Relaxed structures from a DFT study of cyclo[CH(SiI)CHCHCHCH] adsorbed on Si-terminated HfSi(210) (axes b < c < a)

They can include metastable forms and reference structures, such as a clean host or a free molecule. Learned potentials proposed many of the starting structures, and made any amorphous part.

A slab (C5H5Hf24ISi25), relaxed in rev-vdW-DF2 with the first 20 atoms held:
60
Lattice="11.48 0 0 -4.7718 9.3161 0 0 0 22.5" pbc="T T F"
Si 0.788 1.233 6
Si 4.815 4.577 6
Si -1.598 5.891 6
Si 2.429 9.235 6
Hf 9.566 1.217 6.156
Hf 3.223 2.393 6.156
Hf 7.18 5.875 6.156
Hf 0.837 7.051 6.156
Hf 6.514 2.595 6.669
Hf 0.172 3.771 6.669
Hf 4.129 7.253 6.669
Hf -2.214 8.428 6.669
Si 4.923 0.411 6.825
Si 8.95 3.754 6.825
Si 2.537 5.069 6.825
Si 6.564 8.412 6.825
Si 2.329 3.303 8.543
Si 7.395 4.618 8.543
Si -0.057 7.961 8.543
Si 5.009 9.276 8.543
Hf 4.684 4.62 8.75
Hf 0.74 1.112 8.758
Hf -1.643 5.766 8.757
Hf 2.301 9.273 8.759
Hf 4.033 1.336 9.235
Hf 9.174 2.486 9.245
Hf 1.65 5.993 9.231
Hf 6.79 7.14 9.245
Si 6.448 2.53 9.35
Si -2.31 8.418 9.342
Si 0.067 3.765 9.389
Si 4.075 7.181 9.396
Hf 2.235 3.317 11.211
Hf 7.382 4.532 11.181
Hf -0.151 8.042 11.171
Hf 5.005 9.198 11.188
Si -0.16 2.077 11.338
Si 4.96 3.321 11.298
Si -2.521 6.738 11.307
Si 2.602 8.036 11.339
Hf 1.601 0.091 11.622
Hf 6.73 1.259 11.625
Hf -0.794 4.748 11.763
Hf 4.36 5.897 11.786
Si 1.541 5.997 11.931
Si 9.032 2.524 12.05
Si 6.695 7.221 12.045
Si 4.001 1.2 12.057
Si 2.114 4.405 13.562
H -2.292 5.689 14.131
H -0.839 3.466 14.404
C -1.234 5.645 14.396
C -0.473 4.49 14.487
I 4.415 5.526 14.707
C -0.446 6.766 14.86
H -0.779 7.804 14.855
C 0.867 4.856 15.032
C 0.774 6.311 15.273
H 1.597 6.915 15.651
H 1.221 4.239 15.873

A slab (C5H5Hf24ISi25), relaxed in rev-vdW-DF2 with the first 20 atoms held:
60
Lattice="11.48 0 0 -4.7718 9.3161 0 0 0 22.5" pbc="T T F"
Si 0.788 1.233 6
Si 4.815 4.577 6
Si -1.598 5.891 6
Si 2.429 9.235 6
Hf 9.566 1.217 6.156
Hf 3.223 2.393 6.156
Hf 7.18 5.875 6.156
Hf 0.837 7.051 6.156
Hf 6.514 2.595 6.669
Hf 0.172 3.771 6.669
Hf 4.129 7.253 6.669
Hf -2.214 8.428 6.669
Si 4.923 0.411 6.825
Si 8.95 3.754 6.825
Si 2.537 5.069 6.825
Si 6.564 8.412 6.825
Si 2.329 3.303 8.543
Si 7.395 4.618 8.543
Si -0.057 7.961 8.543
Si 5.009 9.276 8.543
Hf 2.301 9.28 8.747
Hf 0.74 1.114 8.754
Hf 4.68 4.617 8.76
Hf -1.647 5.77 8.752
Hf 4.031 1.341 9.235
Hf 9.177 2.489 9.235
Hf 1.648 5.998 9.248
Hf 6.797 7.136 9.236
Si -2.309 8.423 9.339
Si 6.446 2.534 9.351
Si 0.064 3.781 9.412
Si 4.073 7.181 9.383
Hf 2.244 3.326 11.201
Hf 7.389 4.53 11.19
Hf -0.147 8.072 11.169
Hf 5.013 9.2 11.18
Si -0.151 2.077 11.324
Si 4.973 3.335 11.327
Si -2.5 6.735 11.307
Si 2.608 8.063 11.309
Hf 1.607 0.093 11.621
Hf 6.726 1.268 11.622
Hf 4.351 5.924 11.753
Hf -0.785 4.742 11.893
Si 9.037 2.49 12.018
Si 1.54 6.075 11.985
Si 6.711 7.208 12.015
Si 4.002 1.212 12.061
Si 2.294 4.456 13.464
H 5.075 7.791 14.252
H 5.157 5.13 14.44
C 4.266 5.755 14.527
C 4.235 7.148 14.506
I -1.191 4.815 14.681
C 2.967 7.602 15.007
C 2.964 5.283 15.094
H 2.656 8.645 15.059
C 2.22 6.521 15.386
H 1.207 6.533 15.784
H 3 4.505 15.87

A slab (C5H5Hf24ISi25), relaxed in rev-vdW-DF2 with the first 20 atoms held:
60
Lattice="11.48 0 0 -4.7718 9.3161 0 0 0 22.5" pbc="T T F"
Si 0.788 1.233 6
Si 4.815 4.577 6
Si -1.598 5.891 6
Si 2.429 9.235 6
Hf 9.566 1.217 6.156
Hf 3.223 2.393 6.156
Hf 7.18 5.875 6.156
Hf 0.837 7.051 6.156
Hf 6.514 2.595 6.669
Hf 0.172 3.771 6.669
Hf 4.129 7.253 6.669
Hf -2.214 8.428 6.669
Si 4.923 0.411 6.825
Si 8.95 3.754 6.825
Si 2.537 5.069 6.825
Si 6.564 8.412 6.825
Si 2.329 3.303 8.543
Si 7.395 4.618 8.543
Si -0.057 7.961 8.543
Si 5.009 9.276 8.543
Hf 4.687 4.623 8.747
Hf 0.739 1.112 8.752
Hf -1.646 5.773 8.754
Hf 2.294 9.275 8.76
Hf 4.034 1.34 9.247
Hf 9.183 2.478 9.237
Hf 1.645 5.999 9.235
Hf 6.791 7.147 9.235
Si 0.076 3.765 9.339
Si 6.459 2.523 9.384
Si 4.06 7.192 9.351
Si -2.322 8.439 9.412
Hf 2.238 3.415 11.168
Hf 7.399 4.542 11.18
Hf -0.142 7.985 11.201
Hf 5.004 9.188 11.19
Si -0.114 2.077 11.308
Si 4.993 3.405 11.309
Si -2.537 6.735 11.324
Si 2.587 7.994 11.327
Hf -0.779 4.751 11.621
Hf 4.34 5.926 11.622
Hf 6.736 1.266 11.754
Hf 1.601 0.084 11.893
Si 3.925 1.418 11.983
Si 9.096 2.55 12.016
Si 6.651 7.148 12.019
Si 1.616 5.871 12.061
Si -0.098 9.116 13.464
H 7.469 3.122 14.255
H 7.53 0.46 14.449
C 6.644 1.093 14.532
C 6.622 2.486 14.506
I 1.193 0.158 14.68
C 5.356 2.95 15.001
H 5.053 3.995 15.049
C 5.336 0.631 15.095
C 4.599 1.875 15.378
H 3.585 1.896 15.772
H 0.591 9.174 15.875

A slab (C5H5Hf24ISi25), relaxed in rev-vdW-DF2 with the first 20 atoms held:
60
Lattice="11.48 0 0 -4.7718 9.3161 0 0 0 22.5" pbc="T T F"
Si 0.788 1.233 6
Si 4.815 4.577 6
Si -1.598 5.891 6
Si 2.429 9.235 6
Hf 9.566 1.217 6.156
Hf 3.223 2.393 6.156
Hf 7.18 5.875 6.156
Hf 0.837 7.051 6.156
Hf 6.514 2.595 6.669
Hf 0.172 3.771 6.669
Hf 4.129 7.253 6.669
Hf -2.214 8.428 6.669
Si 4.923 0.411 6.825
Si 8.95 3.754 6.825
Si 2.537 5.069 6.825
Si 6.564 8.412 6.825
Si 2.329 3.303 8.543
Si 7.395 4.618 8.543
Si -0.057 7.961 8.543
Si 5.009 9.276 8.543
Hf 2.301 9.276 8.739
Hf 0.74 1.109 8.762
Hf 4.695 4.603 8.757
Hf -1.641 5.764 8.762
Hf 4.03 1.352 9.229
Hf 9.181 2.485 9.249
Hf 1.639 5.998 9.259
Hf 6.8 7.142 9.251
Si 4.074 7.177 9.341
Si -2.312 8.421 9.343
Si 6.465 2.508 9.41
Si 0.076 3.766 9.393
Hf 2.269 3.307 11.175
Hf 7.399 4.523 11.191
Hf -0.172 8.019 11.163
Si 2.595 7.956 11.215
Hf 5.01 9.179 11.188
Si -0.133 2.071 11.334
Si -2.514 6.71 11.325
Si 4.983 3.309 11.353
Hf 1.607 0.089 11.627
Hf 4.427 5.903 11.604
Hf 6.764 1.192 11.803
Hf -0.75 4.743 11.774
Si 3.978 1.221 12.043
Si 9.059 2.537 12.041
Si 1.754 5.803 12.089
Si 6.7 7.2 12.079
Si 0.537 7.35 13.526
H -1.894 5.349 14.246
H -0.563 3.03 14.291
C -0.833 5.214 14.476
I 6.935 0.087 14.615
C -0.159 4.002 14.575
C 0.028 6.267 15.085
C 1.115 4.216 15.208
H 1.872 3.448 15.359
C 1.221 5.537 15.554
H -0.456 6.968 15.781
H 2.071 6.015 16.039

A slab (C5H5Hf24ISi25), relaxed in rev-vdW-DF2 with the first 20 atoms held:
60
Lattice="11.48 0 0 -4.7718 9.3161 0 0 0 22.5" pbc="T T F"
Si 0.788 1.233 6
Si 4.815 4.577 6
Si -1.598 5.891 6
Si 2.429 9.235 6
Hf 9.566 1.217 6.156
Hf 3.223 2.393 6.156
Hf 7.18 5.875 6.156
Hf 0.837 7.051 6.156
Hf 6.514 2.595 6.669
Hf 0.172 3.771 6.669
Hf 4.129 7.253 6.669
Hf -2.214 8.428 6.669
Si 4.923 0.411 6.825
Si 8.95 3.754 6.825
Si 2.537 5.069 6.825
Si 6.564 8.412 6.825
Si 2.329 3.303 8.543
Si 7.395 4.618 8.543
Si -0.057 7.961 8.543
Si 5.009 9.276 8.543
Hf 4.692 4.605 8.748
Hf -1.636 5.764 8.737
Hf 2.305 9.278 8.743
Hf 0.739 1.115 8.759
Hf 9.178 2.479 9.241
Hf 1.637 5.987 9.206
Hf 6.794 7.149 9.236
Hf 4.052 1.338 9.268
Si 4.069 7.169 9.334
Si 6.463 2.523 9.39
Si 0.067 3.766 9.389
Si -2.3 8.425 9.369
Hf 2.237 3.348 11.171
Hf 7.368 4.537 11.195
Si -2.558 6.721 11.2
Si 2.616 7.938 11.218
Hf -0.104 8.007 11.201
Hf 5.01 9.183 11.18
Si 4.956 3.355 11.274
Si -0.153 2.103 11.368
Hf 4.368 5.897 11.604
Hf 1.573 0.071 11.669
Hf 6.681 1.178 11.774
Hf -0.816 4.783 11.782
Si 9.036 2.521 12.022
Si 1.656 5.83 11.988
Si 3.901 1.309 12.091
Si 6.661 7.178 12.063
Si -1.699 8.437 13.568
C 1.27 8.764 13.947
H 1.603 7.731 14.028
C 4.738 1.38 14.06
C 6.911 0.546 14.171
C 6.156 1.738 14.199
H 7.993 0.482 14.288
C -0.117 9.2 14.394
H 4.012 2.06 14.52
H 6.528 2.729 14.451
I -1.424 5.885 14.543
H -0.177 9.065 15.498
